DFT results

MACE-MPA-0 (machine-learned potential) predicts that Ba2PbSnO6 [P4/mmm] has a Hill-averaged shear modulus G_H of 66.91 GPa, a Young's modulus (Voigt–Reuss–Hill average) of 168.6 GPa, an elastic stiffness c11 of 204.9 GPa, an elastic stiffness c12 of 80.85 GPa, an elastic stiffness c13 of 66.27 GPa and an elastic stiffness c33 of 217.0 GPa.